- cubic tin monoxide (space group Fm-3m): MACE-MPA-0 (machine-learned potential) (remark: doubtful: it includes the strain energy of another functional's geometry) energy difference ΔE with respect to the Cmce phase 366.2 meV atom⁻¹
- gray arsenic (space group R-3m): optB86b-vdW energy difference ΔE with respect to the Cmce phase -36.28 meV atom⁻¹